DFT results

Ba$_{2}$Sr$_{3}$Nb$_{4}$O$_{15}$ (barium strontium niobium oxide) (P3m1) was studied in r²SCAN0 (remark: doubtful: it includes the strain energy of another functional's geometry), where its energy of mixing ΔE$_{mix}$ (reference states: Ba$_{5}$Nb$_{4}$O$_{15}$ and Sr$_{5}$Nb$_{4}$O$_{15}$, both in space group P$\bar{3}$m1) equals 4.614 meV per atom. AsPtSb (001) (P2$_{1}$3) (15.6-Å-thick slab) was studied in rMS-RPBEl, where its WF equals 4.84 eV.